MgO [Fm-3m], Al on Mg's site, charge +1, no free-carrier scattering | PBEsol (partly with r²SCAN force constants) + T-matrix and Boltzmann transport (remark: the same calculation in r2SCAN missed its lab check on dopants that give free carriers; the defect's scattering is probably a little low) | lattice thermal conductivity at 300 K (1e17 defects/cm³): 54.2 W/(m K) | lattice thermal conductivity at 300 K (1e18 defects/cm³): 54.2 W/(m K) | lattice thermal conductivity at 300 K (1e19 defects/cm³): 53.7 W/(m K) | lattice thermal conductivity at 300 K (1e20 defects/cm³): 49.7 W/(m K) | lattice thermal conductivity at 300 K (1e21 defects/cm³): 34.7 W/(m K)
zinc blende InP [F-43m], H in an interstitial position, charge +1, no free-carrier scattering | PBEsol (partly with r²SCAN force constants) + T-matrix and Boltzmann transport (remark: the same calculation in r2SCAN missed its lab check on dopants that give free carriers; the defect's scattering is probably a little low; rough, as an atom is too loosely held to be harmonic) | lattice thermal conductivity at 300 K (1e17 defects/cm³): 50.6 W/(m K) | lattice thermal conductivity at 300 K (1e18 defects/cm³): 46.9 W/(m K) | lattice thermal conductivity at 300 K (1e19 defects/cm³): 33.9 W/(m K) | lattice thermal conductivity at 300 K (1e20 defects/cm³): 17.0 W/(m K) | lattice thermal conductivity at 300 K (1e21 defects/cm³): 6.23 W/(m K)
zinc blende GaAs, O in an interstitial position, charge -2, no free-carrier scattering, 1e20 defects/cm³ | r²SCAN + T-matrix and Boltzmann transport (remark: this method missed its lab check on dopants that give free carriers; the defect's scattering is probably a little low) | lattice thermal conductivity at 300 K (with only the defect's force-constant change, as if it had no mass): 23.3 W/(m K)
diamond-cubic Ge [Fd-3m], substitutional Pb, neutral, 1e20 defects/cm³ | r²SCAN + T-matrix and Boltzmann transport (remark: this method missed its lab check) | lattice thermal conductivity at 300 K (free paths limited by boundaries to 20 nm): 6.84 W/(m K) | lattice thermal conductivity at 300 K (free paths limited by boundaries to 100 nm): 12.9 W/(m K) | lattice thermal conductivity at 300 K (free paths limited by boundaries to 1000 nm): 20.6 W/(m K)
c-BN, Si in an interstitial position, neutral, 1e20 defects/cm³ | HSE06 (partly with r²SCAN force constants) + T-matrix and Boltzmann transport (remark: the same calculation in r2SCAN missed its lab check; from a small supercell, whose images affect the defect strongly) | lattice thermal conductivity at 300 K (with only the defect's force-constant change, as if it had no mass): 273 W/(m K)
4H-SiC, Ni replacing C, 4H polytype, quasi-cubic (k) C site, charge +2, Ni relaxed off the site, like an interstitial beside a vacancy, no free-carrier scattering, 1e20 defects/cm³ | PBEsol (partly with r²SCAN force constants) + T-matrix and Boltzmann transport (remark: the same calculation in r2SCAN missed its lab check on dopants that give free carriers; the defect's scattering is probably a little low; from a small supercell, whose images affect the defect strongly) | lattice thermal conductivity at 300 K (perpendicular to c): 127 W/(m K) | lattice thermal conductivity at 300 K (along c): 123 W/(m K)
rutile SnO2 [P42/mnm], Nb on Sn's site, charge +1, no free-carrier scattering, averaged over directions | r²SCAN + T-matrix and Boltzmann transport (remark: this method missed its lab check on dopants that give free carriers; the defect's scattering is probably a little low; the change in the bonds probably reaches beyond the atoms calculated) | lattice thermal conductivity at 300 K (1e17 defects/cm³): 47.1 W/(m K) | lattice thermal conductivity at 300 K (1e18 defects/cm³): 47.0 W/(m K) | lattice thermal conductivity at 300 K (1e19 defects/cm³): 46.3 W/(m K) | lattice thermal conductivity at 300 K (1e20 defects/cm³): 41.1 W/(m K) | lattice thermal conductivity at 300 K (1e21 defects/cm³): 25.5 W/(m K)
ZnInGaO<sub>4</sub> [R3m], P replacing O, ordered model, (3 Ga + 1 Zn)-coordinated O site, charge +1, P relaxed off the site, no free-carrier scattering, averaged over directions | HSE06 (partly with r²SCAN force constants) + T-matrix and Boltzmann transport (remark: the same calculation in r2SCAN missed its lab check on dopants that give free carriers; the defect's scattering is probably a little low; the real, disordered material conducts heat much less well) | lattice thermal conductivity at 300 K (1e17 defects/cm³): 25.4 W/(m K) | lattice thermal conductivity at 300 K (1e18 defects/cm³): 25.3 W/(m K) | lattice thermal conductivity at 300 K (1e19 defects/cm³): 24.1 W/(m K) | lattice thermal conductivity at 300 K (1e20 defects/cm³): 18.5 W/(m K) | lattice thermal conductivity at 300 K (1e21 defects/cm³): 9.83 W/(m K)
zinc-blende AlP [F-43m], H on P's site, neutral, H relaxed off the site, like an interstitial beside a vacancy | PBEsol (partly with r²SCAN force constants) + T-matrix and Boltzmann transport (remark: the same calculation in r2SCAN missed its lab check) | lattice thermal conductivity at 300 K (1e17 defects/cm³): 82.3 W/(m K) | lattice thermal conductivity at 300 K (1e18 defects/cm³): 79.3 W/(m K) | lattice thermal conductivity at 300 K (1e19 defects/cm³): 63.4 W/(m K) | lattice thermal conductivity at 300 K (1e20 defects/cm³): 31.6 W/(m K) | lattice thermal conductivity at 300 K (1e21 defects/cm³): 10.6 W/(m K)
bixbyite In<sub>2</sub>O<sub>3</sub>, P replacing O, charge +1, P relaxed off the site, no free-carrier scattering, 1e20 defects/cm³ | HSE06 (partly with r²SCAN force constants) + T-matrix and Boltzmann transport (remark: the same calculation in r2SCAN missed its lab check on dopants that give free carriers) | lattice thermal conductivity at 300 K (with only the defect's mass change): 12.7 W/(m K)
wurtzite BeO [P6<sub>3</sub>mc], Zn replacing Be, neutral, 1e20 defects/cm³ | HSE06 (partly with r²SCAN force constants) + T-matrix and Boltzmann transport (remark: the same calculation in r2SCAN missed its lab check) | lattice thermal conductivity at 300 K (perpendicular to c): 178 W/(m K) | lattice thermal conductivity at 300 K (along c): 186 W/(m K)
diamond cubic Si [Fd-3m], interstitial Mg, charge +2, no free-carrier scattering | HSE06 (partly with r²SCAN force constants) + T-matrix and Boltzmann transport (remark: the same calculation in r2SCAN missed its lab check on dopants that give free carriers) | lattice thermal conductivity at 300 K (1e17 defects/cm³): 174 W/(m K) | lattice thermal conductivity at 300 K (1e18 defects/cm³): 173 W/(m K) | lattice thermal conductivity at 300 K (1e19 defects/cm³): 164 W/(m K) | lattice thermal conductivity at 300 K (1e20 defects/cm³): 122 W/(m K) | lattice thermal conductivity at 300 K (1e21 defects/cm³): 61.9 W/(m K)
diamond (C), Zn in an interstitial position, charge +2, no free-carrier scattering, 1e20 defects/cm³ | r²SCAN + T-matrix and Boltzmann transport (remark: this method missed its lab check on dopants that give free carriers; may not be converged in the phonon mesh) | lattice thermal conductivity at 300 K (free paths limited by boundaries to 20 nm): 53.5 W/(m K) | lattice thermal conductivity at 300 K (free paths limited by boundaries to 100 nm): 117 W/(m K) | lattice thermal conductivity at 300 K (free paths limited by boundaries to 1000 nm): 181 W/(m K)
corundum-type Ga<sub>2</sub>O<sub>3</sub>, P replacing Ga, neutral, averaged over directions | HSE06 (partly with r²SCAN force constants) + T-matrix and Boltzmann transport (remark: the same calculation in r2SCAN missed its lab check) | lattice thermal conductivity at 300 K (1e17 defects/cm³): 14.7 W/(m K) | lattice thermal conductivity at 300 K (1e18 defects/cm³): 14.7 W/(m K) | lattice thermal conductivity at 300 K (1e19 defects/cm³): 14.4 W/(m K) | lattice thermal conductivity at 300 K (1e20 defects/cm³): 12.8 W/(m K) | lattice thermal conductivity at 300 K (1e21 defects/cm³): 7.87 W/(m K)
wurtzite AlN [P63mc], H on N's site, neutral, H relaxed off the site, like an interstitial beside a vacancy, 1e20 defects/cm³, averaged over directions | HSE06 (partly with r²SCAN force constants) + T-matrix and Boltzmann transport (remark: the same calculation in r2SCAN missed its lab check) | lattice thermal conductivity at 300 K (free paths limited by boundaries to 20 nm): 27.7 W/(m K) | lattice thermal conductivity at 300 K (free paths limited by boundaries to 100 nm): 53.7 W/(m K) | lattice thermal conductivity at 300 K (free paths limited by boundaries to 1000 nm): 83.0 W/(m K)
hexagonal GaN, Pt replacing Ga, neutral, 3 unpaired electrons, 1e20 defects/cm³, averaged over directions | PBEsol (partly with r²SCAN force constants) + T-matrix and Boltzmann transport (remark: the same calculation in r2SCAN missed its lab check; leaves out scattering by the defect's spin or reorientation) | lattice thermal conductivity at 300 K (with only the defect's mass change): 105 W/(m K) | lattice thermal conductivity at 300 K (with only the defect's force-constant change): 126 W/(m K)